Calculated properties

monoclinic Mn3CoB4 (Pm, No. 6) | PBEsol | magnetization M: 0.69 Bohr magnetons per atom